Formula; Symmetry; Case; Method; Result
monoclinic hafnium zirconium silicide (HfZrSi2); P21/m; +1% biaxial strain in (001), no Poisson relaxation; DFT (PBE); "DOS within ~0.2 eV of E_F 0.245 states/eV per atom; E_strained − E_unstrained 3.532 meV per atom; mean biaxial stress (tension positive) 3.355 GPa"
TaWMo2; Fm-3m; -; rSCAN; "DOS within ~0.2 eV of E_F 0.429 states/eV per atom; ⟨v_F⟩ 7.321 10⁵ m/s"